{"compound": "monoclinic HfO2", "space_group": "P2_1/c", "system": "tungsten interstitial, charge -1, spin 1/2, about C1 symmetry, nucleus: Hf with 7 O at 2.04 to 2.23 Å, 5.24 Å from the atom with the most spin", "method": "DD-PBE0 on HSE06 geometries", "atomic spin population (Voronoi partitioning) [electrons]": 0.010}
{"compound": "Si", "system": "pair made of a substitutional zinc dopant and a substitutional zinc dopant, charge -1, spin 1/2, about C2h symmetry, nucleus: Si with 4 Si at 2.36 Å, 3.84 Å from the atom with the most spin, mean of 4 alike", "method": "HSE06", "remark": "probably depends on the cell's size", "atomic spin population (Voronoi partitioning) [electrons]": 0.011, "PAW-sphere p spin population of the atom [electrons]": 0.005}
{"compound": "HfSiO4", "space_group": "I4_1/amd", "system": "phosphorus substitutional on silicon, charge 0, spin 1/2, about C2 symmetry, nucleus: Si with 4 O at 1.62 to 1.63 Å, 5.5 Å from the atom with the most spin, mean of 2 alike", "method": "DD-PBE0 on HSE06 geometries", "remark": "this charge is never the stable one", "atomic spin population (Voronoi partitioning) [electrons]": 0.001}
{"compound": "zinc blende SiGe", "system": "copper substitutional on silicon, an ordered alloy, charge 0, spin 1/2, about Cs symmetry, nucleus: Cu with 4 Ge at 2.33 to 2.39 Å, part of the defect, 2.39 Å from the atom with the most spin", "method": "DD-PBE0 on HSE06 geometries", "remark": "not the lowest state that a search found; not HSE06's ground state; probably depends on the cell's size; a mean over unlike nuclei or directions; sensitive to the k-mesh", "atomic spin population (Voronoi partitioning) [electrons]": 0.148}
{"compound": "ZnGaInO4", "space_group": "P2/m", "system": "pair made of a zinc antisite on the gallium site and a silicon substitutional on gallium, Ga and Zn ordered in rows, charge +1, spin 1/2, about C1 symmetry, nucleus: Si with 4 O at 1.64 to 1.68 Å, part of the defect, 5.18 Å from the atom with the most spin", "method": "PBEsol on HSE06 geometries", "atomic spin population (Voronoi partitioning) [electrons]": 0.000}
{"compound": "rutile TiO2", "system": "iron substitutional on titanium, charge +2, spin 2, about Cs symmetry, nucleus: Fe with 6 O at 1.76 to 1.91 Å, part of the defect and with the most spin", "method": "r²SCAN on HSE06 geometries", "atomic spin population (Voronoi partitioning) [electrons]": 2.332}
{"compound": "sinoite (Si2N2O)", "system": "pair made of a nitrogen vacancy and an oxygen antisite on the nitrogen site, charge +1, spin 1/2, about C1 symmetry, nucleus: Si with 1 O at 1.61 Å and 2 N at 1.70 to 1.72 Å, with the most spin", "method": "HSE06", "remark": "this charge is never the stable one", "atomic spin population (Voronoi partitioning) [electrons]": 0.284, "net s-electron spin within the atom's projector augmented-wave sphere [electrons]": 0.041, "PAW-sphere p spin population of the atom [electrons]": 0.093, "d-orbital spin population in the atom's PAW sphere [electrons]": 0.018}
{"compound": "alpha-Al2O3", "system": "indium substitutional on aluminum, charge +1, spin 1/2, about C1 symmetry, nucleus: Al with 6 O at 1.82 to 1.96 Å, 1.95 Å from the atom with the most spin", "method": "HSE06", "atomic spin population (Voronoi partitioning) [electrons]": -0.004, "net s-electron spin within the atom's projector augmented-wave sphere [electrons]": -0.001, "PAW-sphere p spin population of the atom [electrons]": -0.002, "d-orbital spin population in the atom's PAW sphere [electrons]": -0.001}
{"compound": "4H-SiC", "space_group": "P6_3mc", "system": "chromium substitutional on silicon, 4H polytype, charge -2, spin 2, on the quasi-cubic site of Si, about C3v symmetry, nucleus: Si with 4 C at 1.81 to 1.90 Å, 3.08 Å from the atom with the most spin, mean of 6 alike", "method": "DD-PBE0 on HSE06 geometries", "atomic spin population (Voronoi partitioning) [electrons]": 0.039}
{"compound": "α-quartz SiO2", "system": "iron interstitial, charge +1, spin 3/2, about C2 symmetry, nucleus: Si with 4 O at 1.59 to 1.64 Å, 2.73 Å from the atom with the most spin", "method": "DD-PBE0 on HSE06 geometries", "atomic spin population (Voronoi partitioning) [electrons]": -0.001}
{"compound": "β-Si3N4", "space_group": "P63/m", "system": "interstitial C, charge +3, spin 1/2, about Cs symmetry, nucleus: Si with 4 N at 1.67 to 1.89 Å and 1 C at 2.18 Å, 2.18 Å from the atom with the most spin, mean of 2 alike", "method": "r²SCAN on HSE06 geometries", "atomic spin population (Voronoi partitioning) [electrons]": 0.007}
{"compound": "rutile SnO2", "space_group": "P42/mnm", "system": "N on O's site, charge 0, spin 1/2, about C2v symmetry, nucleus: Sn with 5 O at 2.03 to 2.07 Å and 1 N at 2.10 Å, 2.1 Å from the atom with the most spin", "method": "PBEsol on HSE06 geometries", "atomic spin population (Voronoi partitioning) [electrons]": -0.004}
{"compound": "cubic Y2O3", "space_group": "Ia-3", "system": "N on O's site, charge +3, spin 1, about C1 symmetry, nucleus: Y with 6 O at 2.13 to 2.63 Å, 3.39 Å from the atom with the most spin", "method": "DD-PBE0 on HSE06 geometries", "remark": "this charge is never the stable one", "atomic spin population (Voronoi partitioning) [electrons]": 0.005}
{"compound": "diamond-cubic Ge", "space_group": "Fd-3m", "system": "vacancy of Ge next to a vacancy of Ge, at the measured lattice, charge -3, spin 1/2, about C1 symmetry, nucleus: Ge with 3 Ge at 2.49 to 2.53 Å, 4.28 Å from the atom with the most spin", "method": "DD-PBE0 on HSE06 geometries", "remark": "probably depends on the cell's size; sensitive to the k-mesh", "atomic spin population (Voronoi partitioning) [electrons]": 0.023}
{"compound": "InP", "system": "native phosphorus interstitial, charge +2, spin 1/2, about C3v symmetry, nucleus: P with 1 P at 2.34 Å and 4 In at 2.63 to 2.75 Å, 2.34 Å from the atom with the most spin, mean of 3 alike", "method": "DD-PBE0 on HSE06 geometries", "remark": "this charge is never the stable one", "atomic spin population (Voronoi partitioning) [electrons]": 0.080}
{"compound": "monoclinic Ga2O3", "system": "nickel substitutional on gallium, charge -1, spin 1, on the Ga site with 6 O at a mean 2.00 Å, about Cs symmetry, nucleus: Ni with 6 O at 2.01 to 2.14 Å, part of the defect and with the most spin", "method": "HSE06", "atomic spin population (Voronoi partitioning) [electrons]": 1.746, "net s-electron spin within the atom's projector augmented-wave sphere [electrons]": 0.003, "PAW-sphere p spin population of the atom [electrons]": 0.001, "d-orbital spin population in the atom's PAW sphere [electrons]": 1.730}
{"compound": "A-type La2O3", "system": "nitrogen substitutional on oxygen, charge 0, spin 1/2, on the O site with 6 La at a mean 2.73 Å, about D3d symmetry, nucleus: La with 7 O at 2.36 to 2.74 Å, 4.78 Å from the atom with the most spin, mean of 6 alike", "method": "r²SCAN on HSE06 geometries", "atomic spin population (Voronoi partitioning) [electrons]": 0.000}
{"compound": "GaP", "system": "phosphorus–gallium divacancy, charge +1, spin 1/2, about Cs symmetry, nucleus: Ga with 4 P at 2.34 to 2.38 Å, 2.35 Å from the atom with the most spin, mean of 2 alike", "method": "HSE06", "atomic spin population (Voronoi partitioning) [electrons]": 0.014, "net s-electron spin within the atom's projector augmented-wave sphere [electrons]": -0.003, "PAW-sphere p spin population of the atom [electrons]": 0.003, "d-orbital spin population in the atom's PAW sphere [electrons]": 0.010}
{"compound": "monoclinic ZrO2", "space_group": "P2_1/c", "system": "pair made of the hydrogen interstitial and a nitrogen substitutional on oxygen, charge -1, spin 1/2, on the O site with 3 Zr at a mean 2.09 Å, about C1 symmetry, nucleus: Zr with 7 O at 2.03 to 2.30 Å, 3.97 Å from the atom with the most spin", "method": "PBEsol on HSE06 geometries", "remark": "this charge is never the stable one", "atomic spin population (Voronoi partitioning) [electrons]": 0.034}
{"compound": "AlN", "system": "pair made of a nitrogen vacancy and a carbon substitutional on nitrogen, charge +3, spin 1/2, about Cs symmetry, nucleus: C with 4 Al at 1.89 to 2.08 Å, part of the defect and with the most spin", "method": "r²SCAN on HSE06 geometries", "atomic spin population (Voronoi partitioning) [electrons]": 0.620}